{"compound": "AgAl7", "space_group": "P2/m, no. 10", "method": "PBEsol", "volume [Å³/atom]": 16}
{"compound": "PbCdBr2I2", "space_group": "C2/m, no. 12", "system": "under +2.25% shear between [010] and [001]", "method": "LDA", "theoretical band gap [eV]": 2.2}
{"compound": "LiSr2NSe", "space_group": "P4/mmm, no. 123", "system": "lattice parameters set to LiSr2NTe values", "method": "HSE06", "theoretical band gap [eV]": 1.1}
{"compound": "Sr2AgO2Br", "space_group": "R-3m, no. 166", "method": "SG4", "mean electronic relative permittivity": 3.929, "long-wavelength refractive index (mean over directions)": 1.982, "birefringence (extraordinary less ordinary index)": -0.028}
{"compound": "Al2Rh", "space_group": "Pmmm, no. 47", "method": "r²SCAN", "density [g/cm³]": 6.190, "mean distance to the nearest neighbour [Å]": 2.600, "lattice constant a [Å]": 2.965, "lattice constant b [Å]": 3.371, "lattice constant c [Å]": 8.419, "mean distance from the Rh site to its 12 nearest neighbours [Å]": 2.720}
{"compound": "MgZr2Rh", "space_group": "P4mm, no. 99", "system": "at p = 1.5 GPa", "method": "HSE06", "lowest optical phonon at the zone centre (negative if imaginary) [cm⁻¹]": 130.5}
{"compound": "SrYAgSSe2", "space_group": "Cmcm", "method": "r²SCAN", "formation energy [eV/atom]": -1.8}
{"compound": "ZnHgTi2O6", "space_group": "R3", "method": "r²SCAN", "formation energy [eV/atom]": -2.4}